Formula & Case & Functional & Remark & Result \\
\hline
interstitial F in amorphous Ga-Zn-O with an Ga/Zn atomic ratio of 1/2 & total charge -1, fluoride configuration, first shell of F: Ga/Zn/Zn at 1.96/2.05/2.42 Å & r²SCAN & a learned potential made the glass & maximum harmonic wavenumber ν̃_max of the defect atoms, host held fixed 397 cm^-1; QTAIM charge of that F atom -0.80 e \\
Cl_O in amorphous In-Ga oxide (In:Ga = 1:5) & charge -1, as a chloride ion, with two electrons trapped near it, with Cl bonded to Ga at 2.14 Å, Ga at 2.52 Å & r²SCAN & a learned potential made the glass & maximum harmonic wavenumber ν̃_max of the defect atoms, host held fixed 377 cm^-1; QTAIM charge of that Cl atom -0.61 e \\
O_i in a-In-Ga-Zn-O (In:Ga:Zn = 4:1:1) & charge -2, as an oxide ion, with O bonded to In at 2.02 Å, In at 2.06 Å, In at 2.24 Å & r²SCAN & a learned potential made the glass; a lower form exists & maximum harmonic wavenumber ν̃_max of the defect atoms, host held fixed 664 cm^-1; QTAIM charge of that O atom -1.25 e \\
interstitial F in amorphous Ga-Zn oxide (Ga:Zn = 5:1) & charge -1, as a fluoride ion, with F bonded to Ga at 1.96 Å, Zn at 2.23 Å & r²SCAN & a learned potential made the glass & maximum harmonic wavenumber ν̃_max of the defect atoms, host held fixed 343 cm^-1; QTAIM charge of that F atom -0.81 e \\